DFT results

- NH2/NH-terminated amorphous Si3N4 (4.3 NH2/nm², 4.3 NH/nm²), reaction C6H5S* + H2O → PhSH + OH* at a full inhibitor layer of benzenethiol (bound by PhSH + NH2* → C6H5S* + NH3; 3.4 per nm²), 1.16 nm² supercell, gas pressure 10 Pa: transition-state theory on HSE06-D3(BJ)//r2SCAN+rVV10 (remark: r2SCAN+rVV10 missed its lab check on layers' densities and losses; its edge-sharing tetrahedra may be unusually reactive; one patch of a glass that a learned potential made; the loss may only thin the layer; the slab has a lower form) lg(r_net / s⁻¹) per site, competing pathways excluded, T = 150 °C -11.9, lg(r_net / s⁻¹) per site, competing pathways excluded, T = 250 °C -9.5, lg(r_net / s⁻¹) per site, competing pathways excluded, T = 350 °C -7.8, lg(r_net / s⁻¹) per site, competing pathways excluded, T = 450 °C -6.6
- methylated amorphous SiO2 (a model of SiOCH), with 2.8 Si-CH3 and 1.4 OH per nm², reaction [C2H3O2]* + Ru(chd)(CO)3 → [C2H3O2]Ru(chd)(CO)2* + CO (Ru(chd)(CO)3 = tricarbonyl(1,3-cyclohexadiene)ruthenium) at a full inhibitor layer of acetic acid (bound by AcOH + OH* → C2H3O2* + H2O; 0.7 per nm²), 1.45 nm² cell, gas at 10 Pa: transition-state theory on HSE06-D3(BJ)//r2SCAN+rVV10 (remark: not checked against measurements; an unconfirmed saddle; one patch of a glass that a learned potential made; the slab may have a lower form; with estimated vibrations) lg(r_net / s⁻¹) per site, competing pathways excluded, T = 150 °C -15.8, lg(r_net / s⁻¹) per site, competing pathways excluded, T = 250 °C -12.9, lg(r_net / s⁻¹) per site, competing pathways excluded, T = 350 °C -10.9
- Ru(0001) (clean surface), reaction AlMe3 → AlMe2* + Me* (AlMe3 = trimethylaluminium) at a full inhibitor layer of bis(dimethylamino)dimethylsilane (bound by SiMe2(NMe2)2 → SiC6H17N2* + ½ H2; 1.9 per nm²), less one molecule per cell,, 1.57 nm² supercell, gas pressure 10 Pa: transition-state theory on optB88-vdW//r2SCAN+rVV10 (remark: not checked against measurements; an unconfirmed saddle; the product can fall back, so it assumes a further step that takes 1 s; with estimated vibrations) lg(r_net / s⁻¹) per site, competing pathways excluded, T = 150 °C 4.0, lg(r_net / s⁻¹) per site, competing pathways excluded, T = 250 °C 3.3, lg(r_net / s⁻¹) per site, competing pathways excluded, T = 350 °C 1.9
- a-Al2O3 slab with 7.2 surface OH per nm², reaction MoOF4 → MoOF3* + F* at a full inhibitor layer of (dimethylamino)trimethylsilane (bound by SiMe3(NMe2) + H* → SiC3H9* + C2H7N; 2.7 per nm²), less one molecule per cell,, 1.11 nm² supercell, gas pressure 10 Pa: transition-state theory on HSE06-D3(BJ)//r2SCAN+rVV10 (remark: not checked against measurements; no saddle was found; one patch of a glass that a learned potential made; the product can fall back, so it assumes a further step that takes 1 s; the products lie above the transition state; the slab has a lower form; with estimated vibrations) lg(r_net / s⁻¹) per site, competing pathways excluded, T = 250 °C -5.0, lg(r_net / s⁻¹) per site, competing pathways excluded, T = 400 °C -6.6, lg(r_net / s⁻¹) per site, competing pathways excluded, T = 550 °C -7.9